InGaZnO₄ (amorphous), O atom (bonded to 3 In and 1 Ga; 3.40 Å from the defect) at an O vacancy holding one H (charge -1; as H on metal; the missing O was bonded to 3 In and 1 Ga; nearest metals In at 1.6 Å, In at 1.8 Å, In at 2.2 Å, Zn at 3.5 Å and Ga at 3.6 Å) by HSE06 on r2SCAN geometries (remark: such values missed their lab check; a learned potential made the glass; metals trap two of the electrons, and in HSE06 such forms are almost never as stable as charge +1) → C_Q (e²qQ/h) of ¹⁷O 1.69 MHz